Calculated properties

According to DFT-HSE06, Al2AgAu2La (#164) has a theoretical band gap of 0.00 eV.

At the DFT-r2SCAN level, a (100)-oriented ordered Cs0.5Rb0.5BiS2 surface (#5) (15.7 Å film) shows an EA of 2.58 eV.

At the DFT-r2SCAN level, a neutral Si vacancy (site 5 of 7) in Si15C (Cmm2) (32-atom cell) (remark: doubtful: a label or description may not fit the structure that was computed) shows an average outward breathing displacement of the defect's nearest neighbours of -0.529 angstrom and a largest atomic shift in the host crystal of 1.898 angstrom.

According to rev-vdW-DF2, ordered Hf0.5Zr0.5Se2I2 (#1) (remark: doubtful) has a CBM effective mass of 1.38 m_0.

At the MACE-MPA-0 (machine-learned potential) level, the (001) surface of Ti4Ir3 (P-1) (11.7 Å film) (remark: doubtful) shows a surface formation energy of 1.94 J/m^2.

At the HISS level, a (11-20)-oriented delafossite CuScO2 surface (#166) (8.0 Å film) shows an ionization energy of 5.34 eV.

According to PBEsol+DMFT, RhLaAsF (#129) has a max. long-lived d moment (PM state) of 0.112 μ_B, a maximum equal-time d-shell moment of 1.216 μ_B and a quasiparticle mass renormalization of 1.111.

At the DFT-r2SCAN level, Cu2NiRh (#166) shows a lattice parameter a of 2.583 angstrom, a c-axis length of 24.86 angstrom, a ρ_calc of 10.01 g cm⁻³, a mean NN distance of 2.508 angstrom and a shortest interatomic distance of 2.483 angstrom.

According to vdW-DF2, the (100) surface of BaIrAs2 (Cmcm) (11.5 Å film) has a theoretical band gap of 0.00 eV.

According to DFT-HSE06, NiCoIr2 (#119) has an average DOS within approximately ±0.2 eV of the Fermi level of 0.689 states/eV per atom and an average Fermi velocity of 4.631 10⁵ m/s.

At the DFT-PBEsol level, Ti2HfN (#65) shows a bulk modulus B of 157 GPa.

At the DFT-r2SCAN level, a (11-20)-oriented Al2Cu3Ag surface (#156) (8.2 Å film) shows a surface formation energy of 1.24 J/m^2.

At the DFT-HSE06 level, the (11-20) surface of Y2Ga2Se (R-3m) (6.1 Å film) shows a theoretical band gap of 0.00 eV.

According to DFT-HSE06, the (010) surface of Al2NP (Cm) (6.9 Å film) has a surface formation energy of 0.97 J/m^2.

At the DFT-HSE06 level, substitutional Si on the Al site (site 2 of 7) in Al7P3As4 (#160) (1 in 21) shows a theoretical widest gap in the density of states around E_F of 1.740 eV and a theoretical highest occupied to lowest unoccupied eigenvalue gap of 0.000 eV.

At the HSE06+D3 level, ordered BTe0.25Se0.75S (#1) (remark: doubtful) shows a CBM effective mass of 1.70 m_0.

At the DFT (LDA) level, In substituting for Al (site 2 of 2) in Ga2AlAs3 (R3) (1 in 4) (remark: doubtful: it includes the strain energy of another functional's geometry) shows a substitutional energy of 0.61 eV.

According to vdW-DF-cx, a neutral Ag-on-Pt antisite (6-fold site) in Pt7Ag6 (R-3m) (52-atom cell, Ag-rich) (remark: doubtful: it includes the strain energy of another functional's geometry) has a formation energy E_f of 0.56 eV.

According to DFT-PBEsol, a (110)-oriented double perovskite CaBa2TeO6 surface (8.9 Å film) has an EA of 3.05 eV.

At the r2SCAN+rVV10 level, the (001) surface of Y2OS2 (P21/c) (10.1 Å film) shows a surface formation energy of 1.05 J/m^2.

According to PET-OMat-S (machine-learned potential), Fe3CuSb4Te4 (Pm) (remark: not the ground state) has a v_t (polycrystal) of 1.214 km/s and a Debye characteristic temperature from elastic data of 132.3 K.

According to DFT-PBEsol, the (100) surface of Ta4W (I4/m) (7.3 Å film) has a WF of 4.09 eV.

At the optB88-vdW level, substitutional Ag on the Au site (site 1 of 4) in Sn3In3Au4 (#156) (1 in 12) shows an average DOS within approximately ±0.4 eV of the Fermi level of 0.374 states/eV per atom.

According to DFT-r2SCAN, substitutional N on the O site in A-site-ordered perovskite Cu3Ru4LaO12 (1 in 24) has an average DOS within approximately ±0.4 eV of the Fermi level of 0.679 states/eV per atom.